Within PBEsol, Zn4SSe2Te (Pmm2) (at 2 GPa) is found to have a calculated band gap of 1.01 eV.
Within r2SCAN+D3(BJ), monoclinic C4 Te6 (P2_1/c) is found to have a calculated band gap of 0.44 eV.